Q: What does LC-ωPBE-D3(BJ)/SMD//B3LYP-D4 give for the aqueous cleavage of the Si-Si bond of SiH-Si across the dimer of a nine-atom cage cut from Si(100) and capped with H (a cluster model of silicon) by water (3 further explicit waters, in pure water, direct path with no adduct) (remark: this method missed its lab check)?
A: The Gibbs energy of activation at 25 °C taken as the largest increase from the reactants or any preceding minimum is 105.9 kJ mol⁻¹ and the common logarithm of the transition-state theory (TST) rate per bond per second in pure water at 25 °C is -5.8.

Task: estimate the optB88-vdW//r2SCAN+rVV10 result for the reaction [C5H4N]* + Ru(EtCp)2 → EtCp* + [C5H4N]Ru(EtCp)* (Ru(EtCp)2 = bis(ethylcyclopentadienyl)ruthenium) at a full inhibitor layer of pyridine (bound by pyridine → C5H4N* + ½ H2; 4.6 per nm²) on bare (110) face of molybdenum (1.54 nm² cell) (remark: not checked against measurements; from a constrained structure, not a true saddle).
Answer: saddle-point energy relative to the isolated reactants 5.44 eV and E$_{TS}$ − E$_{IS}$, with the adsorbed state as initial state (IS) 6.38 eV

Task: estimate the transition-state theory with Eckart tunneling on ωB97M-V//ωB97X-D3(BJ) result for the gas-phase protolysis CoCp2 + HI → CoCpI + CpH (remark: this method missed its lab check on rates; needs a change of spin, so may be far slower).
Answer: decadic logarithm of the limiting high-pressure rate constant k$_∞$ in cm³ molecule⁻¹ s⁻¹ at 100 °C on the quartet potential energy surface -21.4, decadic logarithm of the limiting high-pressure rate constant k$_∞$ in cm³ molecule⁻¹ s⁻¹ at 200 °C on the quartet potential energy surface -19.5, decadic logarithm of the limiting high-pressure rate constant k$_∞$ in cm³ molecule⁻¹ s⁻¹ at 300 °C on the quartet potential energy surface -18.2 and decadic logarithm of the limiting high-pressure rate constant k$_∞$ in cm³ molecule⁻¹ s⁻¹ at 400 °C on the quartet potential energy surface -17.3

Task: estimate the r2SCAN result for an O atom (bonded to 1 In and 2 Ga; 2.69 Å from the defect) at interstitial H (charge +1; as a hydroxyl; nearest metals Ga at 2.4 Å, Ga at 2.5 Å, In at 2.5 Å, Ga at 2.8 Å and Ga at 2.9 Å) in a-In-Ga-O (cation ratio In:Ga = 1:5) (remark: such values missed their lab check; a learned potential made the glass).
Answer: C_Q(¹⁷O) 4.84 MHz and η$_Q$ 0.20

Task: estimate the PBEsol result for Pca2₁ Hf$_{0.5}$Zr$_{0.5}$O$_2$ ((101) film at -3% biaxial strain, one quasi-random Hf16Zr16O64 cell, single domain, axis 1 the long one and 3 along the polarization as counted from fluorite) (remark: not checked against measurements).
Answer: C11 430 GPa, C22 369 GPa, C33 376 GPa, C23 136 GPa, C13 138 GPa and C12 194 GPa

Task: estimate the r2SCAN result for a nitrogen-on-oxygen substitution next to an indium monovacancy (NO–VIn) in InGaZnO$_4$ (P2/m) (Ga and Zn ordered in rows, charge +4, C1 symmetry, local vibrational mode: the 5th highest of 5, mostly of atoms other than the defect's N) (remark: the structure may be metastable in r2SCAN; may lie within the host's longitudinal optical band).
Answer: normalized kinetic energy distribution (KED) weight in the mode for a neighboring O atom 1.30 Å away from the defect's N 0.36, normalized kinetic energy distribution (KED) weight in the mode for a neighboring O atom 1.24 Å away from the defect's N 0.33, normalized kinetic energy distribution (KED) weight in the mode for a neighboring O atom 1.23 Å away from the defect's N 0.18 and KE(defect N)/KE(mode) 0.07

Task: estimate the PBE0-D3(BJ)/SMD//B3LYP-D4 result for the aqueous cleavage of the Ga-As bond of GaCl2(H2O)-AsH2 (a cluster model of GaAs) by HBr (3 further explicit waters, etchant at 1 mol/L, its parts already together, a path on which the metal first binds the new group) (remark: this method missed its lab check; the change with temperature is unreliable; the metal has fewer neighbors than in many solids, so may react far more easily than its film; the metal may hold too few waters; ωB97M-V's barriers on metals are below measured ones).
Answer: base-10 logarithm of the per-bond Eyring rate in s⁻¹ at 80 °C and a pre-associated etchant concentration of 1 mol L⁻¹ 6.5

Task: estimate the ωB97M-V//ωB97X-D3(BJ) result for the reaction MgCl(OH)(g) + e⁻ → MgCl(g) + OH⁻(g) (remark: not checked against measurements).
Answer: thermodynamic threshold energy at 0 K 2.95 eV

Q: What does r2SCAN give for interstitial N paired with Cl substituting for Cu in Cu (Fm$\bar{3}$m) (108-site supercell, 3.25 Å apart, sharing no host neighbours, N beside 6 Cu)?
A: The relaxation volume difference ΔΩ$_{rel}$ (pair minus sum of isolated defects) is 0.1 Å3, the max. displacement of a matrix atom is 0.20 Å, the Cl Bader charge is -0.61 e, the closest Cl-Cu contact is 2.42 Å, the distance of the chlorine atom from its nominal lattice position is 0.27 Å and the N Bader charge is -1.22 e.

Task: estimate the rev-vdW-DF2 result for the band of the antisymmetric C-H stretch of CH3 bonded to N (2 modes per cell) at the reacting site after the step N-H* + SiMe3(NMe2) → N-SiMe2(NMe2)* + CH4 on β-Si$_3$N$_4$(0001) with 6.0 NH$_2$/nm² and 6.0 NH/nm² (1.5 nm² cell) (remark: the product may have lower forms).
Answer: average interatomic distance in the bonds that stretch 1.100 Å

Task: estimate the PBEsol ΔSCF on r2SCAN+rVV10 geometries result for a Cl atom (in Cl2Ti; bonded to Ti, and to Ir of the surface) of the adsorbed product of the step TiCl3* → TiCl2* + Cl* (earlier: TiCl4 dissociates at its bond to Cl) on adsorbate-free Ir (111) facet (coverage 0.98 per nm²) (remark: not checked against measurements; the product may have lower forms).
Answer: BE(Cl 2p3/2) + Φ(adsorbate-free surface) − BE(Cl 2p3/2, Cl bonded to Ti in TiCl$_4$ gas) -1.78 eV

Q: What does PBEsol (partly with r2SCAN force constants) + 3- and 4-phonon and isotope scattering give for Si (remark: not checked against measurements)?
A: The ⟨τ$_{ph}$⁻¹⟩ (1 THz, 300 K) is 1.1 ns⁻¹, the ⟨τ$_{ph}$⁻¹⟩ (1.5 THz, 300 K) is 2.8 ns⁻¹, the ⟨τ$_{ph}$⁻¹⟩ (2 THz, 300 K) is 6.3 ns⁻¹, the ⟨τ$_{ph}$⁻¹⟩ (3 THz, 300 K) is 21 ns⁻¹, the ⟨τ$_{ph}$⁻¹⟩ (4 THz, 300 K) is 66 ns⁻¹ and the ⟨τ$_{ph}$⁻¹⟩ (6 THz, 300 K) is 83 ns⁻¹.

Task: estimate the RPBE-D3//r2SCAN+rVV10 result for HNMe2 adsorbed on bare monoclinic HfO2(-111) (coverage 0.76 per nm², intact).
Answer: E$_{slab}$+ads − E$_{slab}$ − E$_{ads}$,free -1.46 eV

Task: estimate the r2SCAN+rVV10//rev-vdW-DF2 result for the loss of the N(CH$_3$)$_2$ ligand from Al(N(CH$_3$)$_2$)(C$_2$H$_5$)* to form Al(C$_2$H$_5$)* and N(CH$_3$)$_2$* on the Al-terminated (110) surface of Al$_3$Ti (remark: the same calculation in rev-vdW-DF2 missed its lab check).
Answer: E$_a$ from the adsorbed reactant 0.85 eV

Task: estimate the B2GP-PLYP-D3(BJ)//ωB97X-D3(BJ) result for the gas-phase dissociation RuCpMe(CO) → RuCp(CO) + CH3 (remark: not checked against measurements).
Answer: bond dissociation energy D_0 2.60 eV

Task: estimate the r2SCAN-D4/SMD//B3LYP-D4 result for the aqueous reaction CH3C(O)OOH + H14F2Si10 (SMILES F[Si]1(F)[SiH]2[SiH2][SiH]3[SiH2][SiH]([SiH2]2)[SiH2][SiH]1[SiH2]3) → CH3COOH + H14F2OSi10 (SMILES F[Si]1(F)O[SiH]2[SiH2][SiH]3[SiH2][SiH]([SiH2]2)[SiH2][SiH]1[SiH2]3) (undissociated molecules at 1 mol/L in pure water, no explicit solvent) (remark: checked against only a few measurements).
Answer: free energy of reaction ΔG$_r$ (T = 25 °C) -503.0 kJ mol⁻¹